Task: estimate the DFT-r2SCAN result for a neutral vacancy on the O sublattice in M-type GdTaO4 in C2/c, monoclinic (O-rich).
Answer: formation energy 6.3 eV

Q: What does DFT-r2SCAN give for a neutral Y vacancy in Y2IrGa8 in P4/mmm (Y-rich)?
A: The formation energy is 2.9 eV.